Simulation summary

| crystal | symmetry | case | theory | remark | result |
|---|---|---|---|---|---|
| cubic cesium hexafluorostannate | Fm-3m | - | LDA | - | theoretical band gap 5.99 eV |
| B4BiAsSb2 | Amm2 | +0.8% biaxial strain in the (001) plane | B3PW91 | - | theoretical smallest direct gap 1.546 eV; median energy of the optical transitions 5.819 eV |
| tetragonal BaZrN<sub>2</sub> | P4/nmm | - | r2SCAN | - | hole mass (harmonic mean over directions) 0.541 m_e |
| C8H10FNO | P-1 | - | rVV10 | - | theoretical band gap 2.83 eV |
| cubic manganese aluminum | Pm-3m | biaxial ε<sub>∥</sub> = +1%, (110) plane | r2SCAN | - | volume 14.1 Å³ per atom |
| Ni5Si | Cmmm | spins ferromagnetic | LAK | doubtful: it includes the strain energy of another functional's geometry | formation energy -0.17 eV per atom |
| Cu3HgTe4 | P-43m | - | HSE06 | - | volume 24.5 Å³ per atom |
| triclinic C<sub>6</sub>H<sub>12</sub>Se<sub>2</sub> | P-1 | 1.5 GPa | HSE06+D3 | - | theoretical smallest direct gap 2.829 eV |
| trigonal NbSn<sub>2</sub>S<sub>2</sub>Se<sub>4</sub> | P3m1 | biaxial ε<sub>∥</sub> = -2.4%, (0001) plane | r²SCAN+D3(BJ) | - | density of states within about 0.2 eV of the Fermi level 0.496 states/eV per atom; energy relative to the unstrained cell 15.24 meV/atom; mean in-plane stress, positive in tension -4.455 GPa |
| orthorhombic Cu<sub>2</sub>InBi | Pmm2 | - | HSE06 | without LO-TO splitting | highest zone-center phonon 188 cm⁻¹ |
| monoclinic cesium hydrosulfide | P2<sub>1</sub>/m | - | HSE06 | - | mean distance from the S site to its first shell of neighbours 1.343 Å |
| monoclinic PtPd<sub>2</sub>Ni<sub>6</sub> | C2/m | - | WC | - | density of states within about 0.2 eV of the Fermi level 1.598 states/eV per atom; spin polarisation near the Fermi level -75.60 %; largest spin moment on one atom 0.747 μB |
| monoclinic antimony pentachloride | P2<sub>1</sub>/c | 3 GPa | HISS | doubtful | electron effective mass 2.18 electron masses |
| Co4N | Pm-3m | - | PBEsol+SOC | - | magnetic moment 1.24 μB per atom |
| tetragonal FePt<sub>6</sub>Ni | P4/mmm | biaxial ε<sub>∥</sub> = +3%, (001) plane | PBEsol+DMFT | - | largest lasting moment of a d shell in the paramagnet 2.762 μB; largest instantaneous moment of a d shell 2.927 μB |
| tetragonal MgCu<sub>2</sub>F<sub>12</sub> | P-4m2 | 0.5 GPa | optB88-vdW | doubtful: the gap is so narrow that the bands may be inverted | hole mass (harmonic mean over directions) 1.985 m_e |